First-principles data

* GaSb, germanium substituting for antimony (Ge_Sb), q = -1, n_def = 1 × 10²⁰ cm⁻³, no scattering by free carriers: PBEsol (partly with r2SCAN force constants) + T-matrix and Boltzmann transport (remark: the same calculation in r2SCAN missed its lab check on dopants that give free carriers; the defect's scattering is probably a little low; the host's gap nearly or wholly closes in this functional) lattice thermal conductivity at 300 K (with only the defect's force-constant change) 27.7 W/(m K)
* InP, magnesium substituting for indium (Mg_In), q = -1, n_def = 1 × 10²⁰ cm⁻³, no scattering by free carriers: HSE06 (partly with r2SCAN force constants) + T-matrix and Boltzmann transport (remark: the same calculation in r2SCAN missed its lab check on dopants that give free carriers; the defect's scattering is probably a little low; the change in the bonds probably reaches beyond the atoms calculated) lattice thermal conductivity at 300 K (with only the defect's force-constant change) 50.3 W/(m K)
* 4H-SiC in P63mc, Pt on C's site, 4H polytype, quasi-cubic (k) C site, neutral, averaged over directions: r2SCAN + T-matrix and Boltzmann transport (remark: this method missed its lab check; rough, as it's largely extrapolated to long waves) lattice thermal conductivity at 300 K (1e21 defects/cm³) 30.7 W/(m K)
* ZnO, sodium substituting for zinc (Na_Zn), q = -1, without phonon-carrier scattering, orientational average: HSE06 (partly with r2SCAN force constants) + T-matrix and Boltzmann transport (remark: the same calculation in r2SCAN missed its lab check on dopants that give free carriers; the defect's scattering is probably a little low) lattice thermal conductivity at 300 K (1e17 defects/cm³) 54.1 W/(m K), lattice thermal conductivity at 300 K (1e18 defects/cm³) 54.0 W/(m K), lattice thermal conductivity at 300 K (1e19 defects/cm³) 53.0 W/(m K), lattice thermal conductivity at 300 K (1e20 defects/cm³) 45.1 W/(m K), lattice thermal conductivity at 300 K (1e21 defects/cm³) 22.7 W/(m K)
* wurtzite AlN in P63mc: HSE06 (partly with r2SCAN force constants) + Boltzmann transport (3- and 4-phonon and isotope scattering) (remark: only informally compared with measurements) lattice thermal conductivity at 300 K (perpendicular to c) 349 W/(m K), lattice thermal conductivity at 300 K (along c) 322 W/(m K) [experiment: thermal conductivity = 170 W/(m K) (manufacturer's data)]
* c-BN, carbon substituting for nitrogen (C_N), q = -1, n_def = 1 × 10²⁰ cm⁻³, no scattering by free carriers: HSE06 (partly with r2SCAN force constants) + T-matrix and Boltzmann transport (remark: the same calculation in r2SCAN missed its lab check on dopants that give free carriers) lattice thermal conductivity at 300 K (with only the defect's mass change) 898 W/(m K)
* GaN, strontium substituting for gallium (Sr_Ga), defects of charge -1 at 1×10²⁰ cm⁻³, no scattering by free electrons or holes, mean over crystal directions: r2SCAN + T-matrix and Boltzmann transport (remark: this method missed its lab check on dopants that give free carriers; the defect's scattering is probably a little low) lattice thermal conductivity at 300 K (with only the defect's force-constant change) 104 W/(m K)
* MgO, gadolinium substituting for magnesium (Gd_Mg), q = +1, no scattering by free electrons or holes: r2SCAN + T-matrix and Boltzmann transport (remark: this method missed its lab check on dopants that give free carriers; the defect's scattering is probably a little low) lattice thermal conductivity at 300 K (1e17 defects/cm³) 53.7 W/(m K), lattice thermal conductivity at 300 K (1e18 defects/cm³) 53.3 W/(m K), lattice thermal conductivity at 300 K (1e19 defects/cm³) 50.1 W/(m K), lattice thermal conductivity at 300 K (1e20 defects/cm³) 35.8 W/(m K), lattice thermal conductivity at 300 K (1e21 defects/cm³) 13.9 W/(m K)
* ZnInGaO4 in R3m, V on Ga's site, ordered model, charge +2, no free-carrier scattering, averaged over directions: r2SCAN + T-matrix and Boltzmann transport (remark: this method missed its lab check on dopants that give free carriers; the defect's scattering is probably a little low; the real, disordered material conducts heat much less well) lattice thermal conductivity at 300 K (1e17 defects/cm³) 24.8 W/(m K), lattice thermal conductivity at 300 K (1e18 defects/cm³) 24.7 W/(m K), lattice thermal conductivity at 300 K (1e19 defects/cm³) 24.5 W/(m K), lattice thermal conductivity at 300 K (1e20 defects/cm³) 22.6 W/(m K), lattice thermal conductivity at 300 K (1e21 defects/cm³) 15.6 W/(m K)
* sapphire (Al2O3), sodium substituting for aluminum (Na_Al), q = -2, without phonon-carrier scattering, orientational average: r2SCAN + T-matrix and Boltzmann transport (remark: this method missed its lab check on dopants that give free carriers; the defect's scattering is probably a little low) lattice thermal conductivity at 300 K (1e17 defects/cm³) 39.5 W/(m K), lattice thermal conductivity at 300 K (1e18 defects/cm³) 39.4 W/(m K), lattice thermal conductivity at 300 K (1e19 defects/cm³) 38.8 W/(m K), lattice thermal conductivity at 300 K (1e20 defects/cm³) 34.0 W/(m K), lattice thermal conductivity at 300 K (1e21 defects/cm³) 21.2 W/(m K)
* diamond cubic Si in Fd-3m, Al on Si's site, charge -1, no free-carrier scattering, 1e20 defects/cm³: HSE06 (partly with r2SCAN force constants) + T-matrix and Boltzmann transport (remark: the same calculation in r2SCAN missed its lab check on dopants that give free carriers) lattice thermal conductivity at 300 K (with only the defect's mass change) 174 W/(m K), lattice thermal conductivity at 300 K (with only the defect's force-constant change) 142 W/(m K)
* tetragonal rutile SnO2, O vacancy, q = +2, n_def = 1 × 10²⁰ cm⁻³, no scattering by free carriers: PBEsol (partly with r2SCAN force constants) + T-matrix and Boltzmann transport (remark: the same calculation in r2SCAN missed its lab check on dopants that give free carriers; the defect's scattering is probably a little low; a lower structure may have been missed; this charge state may not be the stable one) lattice thermal conductivity at 300 K (perpendicular to c) 24.2 W/(m K), lattice thermal conductivity at 300 K (along c) 36.0 W/(m K)
* bixbyite In2O3, fluorine substituting for oxygen (F_O), q = +1, n_def = 1 × 10²⁰ cm⁻³, no scattering by free carriers: HSE06 (partly with r2SCAN force constants) + T-matrix and Boltzmann transport (remark: the same calculation in r2SCAN missed its lab check on dopants that give free carriers; the defect's scattering is probably a little low; the change in the bonds probably reaches beyond the atoms calculated) lattice thermal conductivity at 300 K (free paths limited by boundaries to 20 nm) 3.69 W/(m K), lattice thermal conductivity at 300 K (free paths limited by boundaries to 100 nm) 6.07 W/(m K), lattice thermal conductivity at 300 K (free paths limited by boundaries to 1000 nm) 10.1 W/(m K)
* β-Ga2O3 in C2/m, Cl on O's site, threefold (two octahedral Ga neighbors) O site, charge +1, no free-carrier scattering, 1e20 defects/cm³, averaged over directions: PBEsol (partly with r2SCAN force constants) + T-matrix and Boltzmann transport (remark: the same calculation in r2SCAN missed its lab check on dopants that give free carriers; the defect's scattering is probably a little low) lattice thermal conductivity at 300 K (free paths limited by boundaries to 20 nm) 5.26 W/(m K), lattice thermal conductivity at 300 K (free paths limited by boundaries to 100 nm) 8.37 W/(m K), lattice thermal conductivity at 300 K (free paths limited by boundaries to 1000 nm) 12.6 W/(m K)
* AlSb, tin substituting for aluminum (Sn_Al), q = +1, n_def = 1 × 10²⁰ cm⁻³, no scattering by free carriers: r2SCAN + T-matrix and Boltzmann transport (remark: this method missed its lab check on dopants that give free carriers) lattice thermal conductivity at 300 K (with only the defect's mass change) 34.6 W/(m K)
* zinc-blende GeSi in F-43m, Cr on Si's site, ordered model, neutral, 2 unpaired electrons: PBEsol (partly with r2SCAN force constants) + T-matrix and Boltzmann transport (remark: the same calculation in r2SCAN missed its lab check; leaves out scattering by the defect's spin or reorientation; from a small supercell, whose images affect the defect strongly; the real, disordered material conducts heat much less well) lattice thermal conductivity at 300 K (1e17 defects/cm³) 108 W/(m K), lattice thermal conductivity at 300 K (1e18 defects/cm³) 104 W/(m K), lattice thermal conductivity at 300 K (1e19 defects/cm³) 84.2 W/(m K), lattice thermal conductivity at 300 K (1e20 defects/cm³) 45.2 W/(m K), lattice thermal conductivity at 300 K (1e21 defects/cm³) 17.4 W/(m K)
* GaAs, chlorine substituting for arsenic (Cl_As), q = +2, n_def = 1 × 10²⁰ cm⁻³, no scattering by free carriers: PBEsol (partly with r2SCAN force constants) + T-matrix and Boltzmann transport (remark: the same calculation in r2SCAN missed its lab check on dopants that give free carriers; the defect's scattering is probably a little low) lattice thermal conductivity at 300 K (with only the defect's force-constant change) 18.4 W/(m K)
* C in Fd-3m, fluorine at an interstitial site (F_i), q = +1, no scattering by free electrons or holes: HSE06 (partly with r2SCAN force constants) + T-matrix and Boltzmann transport (remark: the same calculation in r2SCAN missed its lab check on dopants that give free carriers; from a small supercell, whose images affect the defect strongly; rough, as an atom is too loosely held to be harmonic) lattice thermal conductivity at 300 K (1e17 defects/cm³) 2610 W/(m K), lattice thermal conductivity at 300 K (1e18 defects/cm³) 2540 W/(m K), lattice thermal conductivity at 300 K (1e19 defects/cm³) 2070 W/(m K), lattice thermal conductivity at 300 K (1e20 defects/cm³) 1050 W/(m K), lattice thermal conductivity at 300 K (1e21 defects/cm³) 378 W/(m K)
* zinc-blende GaP in F-43m, O on P's site, charge -1, no free-carrier scattering: r2SCAN + T-matrix and Boltzmann transport (remark: this method missed its lab check on dopants that give free carriers; the defect's scattering is probably a little low) lattice thermal conductivity at 300 K (1e17 defects/cm³) 103 W/(m K), lattice thermal conductivity at 300 K (1e18 defects/cm³) 99.4 W/(m K), lattice thermal conductivity at 300 K (1e19 defects/cm³) 77.4 W/(m K), lattice thermal conductivity at 300 K (1e20 defects/cm³) 39.9 W/(m K), lattice thermal conductivity at 300 K (1e21 defects/cm³) 15.8 W/(m K)
* bromellite (BeO), fluorine at an interstitial site (F_i), q = -1, without phonon-carrier scattering, orientational average: HSE06 (partly with r2SCAN force constants) + T-matrix and Boltzmann transport (remark: the same calculation in r2SCAN missed its lab check on dopants that give free carriers; the defect's scattering is probably a little low) lattice thermal conductivity at 300 K (1e17 defects/cm³) 381 W/(m K), lattice thermal conductivity at 300 K (1e18 defects/cm³) 374 W/(m K), lattice thermal conductivity at 300 K (1e19 defects/cm³) 313 W/(m K), lattice thermal conductivity at 300 K (1e20 defects/cm³) 150 W/(m K), lattice thermal conductivity at 300 K (1e21 defects/cm³) 48.5 W/(m K)
* AlAs, zinc at an interstitial site (Zn_i), q = +2, n_def = 1 × 10²⁰ cm⁻³, no scattering by free carriers: HSE06 (partly with r2SCAN force constants) + T-matrix and Boltzmann transport (remark: the same calculation in r2SCAN missed its lab check on dopants that give free carriers; the defect's scattering is probably a little low) lattice thermal conductivity at 300 K (free paths limited by boundaries to 20 nm) 6.56 W/(m K), lattice thermal conductivity at 300 K (free paths limited by boundaries to 100 nm) 13.3 W/(m K), lattice thermal conductivity at 300 K (free paths limited by boundaries to 1000 nm) 24.7 W/(m K)